DFT results

| Compound | Space group | Method | Enthalpy of formation [eV/atom] | experiment |
|---|---|---|---|---|
| O6 P4 | Cmcm | r2SCAN | -1.60 | O6 P4 (P21/m): formation enthalpy -1640.1 kJ/mol (298 K) |
| Hf19C12Te5 | P2/m | r2SCAN | -0.91 | - |
| Hf3Zr3Mo4N6S8Br4F2 | P1 | r2SCAN | -1.70 | - |
| Pb31PdSe32 | C2/m | HSEsol | -0.57 | - |
| Al1 Pt5 Ta1 | P4/mmm | r2SCAN | -0.83 | - |
| O6 Rb4 | P1 | r2SCAN+rVV10 | -1.08 | Rb2O3 (I-43d): formation enthalpy -527.5 kJ/mol (298 K) |
| Sn1 Te4 | I41/a | r2SCAN+rVV10 | -0.03 | - |
| Al2SiCN2 | Cmc21 | HSE06 | -1.06 | - |
| Be1 Ca7 O12 V4 | P3m1 | HSE06 | -2.71 | - |
| Li1 Mn1 O4 P1 | Cmcm | r2SCAN | -2.42 | - |
| Ca1 Ni2 O5 | P-1 | r2SCAN+U+rVV10 | -1.42 | - |
| Cr2 Cu3 Ir1 O6 | C2/m | r2SCAN | -1.36 | - |
| Ba3 Ge4 Te1 | R3c | r2SCAN+rVV10 | -0.93 | - |
| Be1 Hf1 Si1 | P63/mmc | r2SCAN | -0.68 | - |
| Al2 Ga3 La3 O12 | Ia-3d | r2SCAN | -3.04 | - |
| Au1 Ge7 O48 V16 | P1 | r2SCAN+U | -2.16 | - |
| ZnBe3Te4 | P63mc | r2SCAN+rVV10 | -0.46 | - |
| La8 N16 Sr1 Zr7 | R-3m | r2SCAN | -1.66 | - |
| ScVC2 | P63/mmc | r2SCAN | -0.65 | - |
| Be1 In2 O4 | Pnma | r2SCAN | -2.14 | - |
| Lu2 S3 | Fddd | r2SCAN+rVV10 | -2.33 | - |
| H2 O6 S1 Sc4 | R-3m | vdW-DF-cx | -2.85 | - |
| Hf2 Lu3 N5 | I4/mmm | r2SCAN | -2.02 | - |
| Al1 In1 Rh1 Zr7 | P4/mmm | PBEsol | -0.38 | - |
| Hf1 Ru2 Si1 | Fm-3m | r2SCANh | -0.97 | - |
| Ni2 Sn1 | I4/mmm | r2SCAN | -0.09 | - |
| Bi10 Ca2 O17 | P1 | r2SCAN+rVV10 | -1.59 | - |
| Th5Be4Ga2Si5 | P3m1 | r2SCAN | -0.61 | - |
| B2 Ba1 Se6 | Cmce | r2SCAN+rVV10 | -0.69 | - |
| Hf8 N9 Sc2 Sn2 | P4/mmm | r2SCAN | -1.64 | - |
| La2 S1 Se1 | R-3m | r2SCAN | -2.35 | - |
| Ge6 Ho2 Pt1 | Cmce | r2SCAN | -0.66 | - |